Calculated properties

r2SCAN on r2SCAN+rVV10 geometries predicts that a free-standing (001) film of 6 cation layers cut from polar orthorhombic (Pca21) ZrO2 (polar axis c, 1×2 cell, with 2 × (OH⁻ added on the positive face and H⁺ added on the negative face), doped with 1 Nb for Zr and 1 N for O per 53 Å² cell, dopants in the outermost cation layer at the polarization's positive face) (remark: not checked against measurements; includes a lasting rearrangement of the host) has a ΔE_sol for host + monoclinic NbON → Nb-doped host + monoclinic ZrO₂ of -0.663 eV per Nb.
r2SCAN + a Boltzmann size-effect model gives CoYGe₂ (Cmcm) (monocrystalline with (110) top facet, current flow in the plane of that facet and normal to [001], zero surface specularity) (remark: not checked against measurements; its bulk resistivity comes from a calculation that missed its lab check) a resistivity at 295 K for a film thickness of 5 nm of 104 μΩ-cm, a resistivity at 295 K for a film thickness of 10 nm of 79.8 μΩ-cm and a resistivity at 295 K for a film thickness of 20 nm of 67.0 μΩ-cm.
DFT (PBEsol) gives the band of the W-F stretch of F bonded to Ru and W (mixed with the skeletal bend at W bonded to five F and three Ru; the lower in wavenumber of 2 such; one mode per cell) at the reacting site before the step WF5* → WF4* + F* (earlier: WF6 dissociates at its bond to F) on clean Ru(0001) (cell covering 1.0 square nanometres) a mean bond length ⟨r⟩ of the stretching bonds of 2.026 Å.
r2SCAN ΔSCF on r2SCAN+rVV10 geometries predicts that a C atom (in C3H9Si; bonded to 3 H and Si, and to Y of the surface) of reacted SiMe3Cl (split into C3H9Si (on O and Y) and Cl (on Y)) on C-type (bixbyite) Y₂O₃(111) without adsorbates (adsorbed at a surface density of 0.52 × 10¹⁴ per cm²) (remark: its lab check passed, but had no case like this; other products may be lower) has a binding energy Eb of the carbon 1s level with respect to the vacuum level of the surface without adsorbates (calibrated to one measured line) of 289.62 eV.
optB88-vdW//rev-vdW-DF2 gives the reaction H2* + Cl* → HCl* + H* on Al-terminated Al3Ti(110) precovered with 11.4 Cl per nm² (1.4 nm² cell) (remark: not checked against measurements; the surface itself rearranges; an adsorbed state may be short-lived; the layer rearranges into a lower form than its reference; the layer has a lower arrangement that the search missed; may include a further rebuilding of the surface) an energy of reaction with all species adsorbed separately of 0.27 eV.
ωB97M-V with measured sublimation enthalpies gives the reaction WCl6(g) + 3 H2(g) → W(s) + 6 HCl(g) (remark: this method missed its lab check) a ΔH_298K for the reaction of -0.52 eV.
r2SCAN+rVV10 on r2SCAN geometries predicts that interstitially incorporated Mo in amorphous MgSiO₃ (most stable site in each amorphous cell, cell-averaged) (remark: not checked against measurements; a learned potential made the glass) has a (3+/4+) level relative to the valence band maximum of 0.45 eV, a (+/3+) level relative to the valence band maximum of 2.29 eV and a (0/+) level relative to the valence band maximum of 3.24 eV.
r2SCAN meta-GGA predicts that an O atom (bonded to 3 In and 1 Ga; 3.22 Å from the defect) at an O vacancy (charge 0; the missing O was bonded to 3 In and 1 Zn; nearest metals In at 1.8 Å, Zn at 2.1 Å, In at 2.3 Å, In at 2.3 Å and Ga at 3.3 Å) in amorphous InGaZnO_x (In/Ga/Zn molar ratio 2/1/1) (remark: not checked against measurements; a learned potential made the glass; with the core hole its sign may differ) has an O 1s binding energy shift in the initial-state approximation, relative to the O mean in the pristine film of 0.10 eV and an initial-state O 1s core-level binding energy shift relative to the same atom in the defect-free structure of 0.20 eV.
r2SCAN meta-GGA gives an O atom (bonded to 2 In and 2 Zn; 2.99 Å from the defect) at an O vacancy with one H 4.1 Å away (charge -1; as H on metal; the missing O was bonded to 2 Ga and 1 Zn; the metals nearest to the vacant site are In at 2.0 Å, In at 2.1 Å, In at 2.4 Å, Ga at 2.8 Å and Ga at 3.5 Å) in InGaZnO₄ in the amorphous phase (remark: such values missed their lab check; a learned potential made the glass; it may ionize in a larger cell; metals trap two of the electrons, and in HSE06 such forms are almost never as stable as charge +1) a ¹⁷O quadrupolar coupling constant C_Q of -3.63 MHz and an EFG tensor asymmetry of 0.34.
DD-r2SCAN gives the Sc_Al–Vac_N center in w-AlN (lowest-energy structure taken separately for each charge) (remark: not checked against measurements) a (0/+) level relative to the valence band maximum of 4.11 eV, a pressure coefficient of ε(+1/0) − EV of 1 meV/GPa and a linear pressure coefficient of E_CBM − ε(+1/0) of 43 meV/GPa.
DFT (PBEsol) gives the band of the N-H stretch of hydrogen-bonded NH2 bonded to Hf and Si (one mode per cell) at the reacting site before the step N-H* + N-HfCl3* → (N)2HfCl2* + HCl (earlier: HfCl4 binds at N-H and loses Cl as HCl) on β-Si₃N₄(0001) with 6.0 NH₂/nm² and 6.0 NH/nm² (cell covering 1.5 square nanometres) (remark: such values missed their lab check in r2SCAN+rVV10) a harmonic normal-mode frequency of 3163 cm^-1.
r2SCAN on HSE06 geometries gives the N_O–Ti_Hf center in HfO₂ (Pca2₁) (charge 0, spin 1/2, on the O site with 3 Hf at a mean 2.10 Å, about C1 symmetry, nucleus: Ti with 1 N at 1.94 Å and 6 O at 2.03 to 2.28 Å, part of the defect, 1.94 Å from the atom with the most spin) (remark: transition-metal guests' couplings missed their lab check; this charge is never the stable one; the electron may be partly the host's own; in a test radical the isotropic part was over 25% off the all-electron value) a ⁴⁷Ti Fermi contact term a_iso of 6.77 MHz and a ⁴⁷Ti anisotropic hyperfine coupling b (A∥ = a + 2b) of 0.33 MHz.
HSE06 hybrid DFT gives the Ta_Hf defect in ZrHfO₄ (Pc) (polar orthorhombic phase, Hf and Zr in alternate (001) planes, charge 0, spin 1/2, about C1 symmetry, nucleus: Zr with 7 O at 2.04 to 2.26 Å, 3.46 Å from the atom with the most spin) (remark: hardly checked against measurements for such a metal; the isotropic part is numerically unsure by about 3 MHz; the isotropic part lacks core polarization) an isotropic component of the ⁹¹Zr hyperfine tensor of -7.47 MHz.
HSE06 hybrid DFT gives Ni on Ga's site in Ga7AlAs8 (F-43m) (an ordered alloy, on the 4a site with 4 As neighbours at a mean 2.46 Å) (remark: this method missed its lab check) a maximum stable charge state, q_max of 0.00 e.
transition-state theory on RPBE//r2SCAN+rVV10 gives the reaction GeCl4(g) → GeCl3* + Cl* (dissociative adsorption) at the two atoms of one dimer (bare Ge and bare Ge) on Ge(001)-(2×1):H surface, apart from the reacting sites (cell cross-section 2.56 nm² parallel to the surface) (remark: r2SCAN+rVV10 missed its lab check on barriers) a log₁₀ of the rate of crossing the barrier from the gas, per free site, in s⁻¹, at p = 1 Torr and T = 300 °C of -3.2, a log₁₀ of the rate of crossing the barrier from the gas, per free site, in s⁻¹, at p = 1 Torr and T = 400 °C of -2.5 and a log₁₀ of the rate of crossing the barrier from the gas, per free site, in s⁻¹, at p = 1 Torr and T = 500 °C of -1.9.
DD-PBE0 on HSE06 geometries gives the La_Hf–La_Hf center in zircon-type HfSiO₄ (charge 0, spin 1, about C1 symmetry, nucleus: O with 1 Si at 1.65 Å and 1 Hf at 2.09 Å, with the most spin) (remark: the defect's images may have set the spin's place) an isotropic hyperfine parameter a for ¹⁷O of -28.1 MHz, a ¹⁷O anisotropic HFCC A_aniso (A∥ = A_iso + 2A_aniso) of -47.2 MHz, a ¹⁷O quadrupolar coupling constant CQ of -9.66 MHz and a Voronoi spin population of the atom of 0.576 electrons.